Simulation summary

With r²SCAN+rVV10, we obtain for LiHfSe2 (P-3m1) a formation energy from the elements of -1.5 eV atom⁻¹.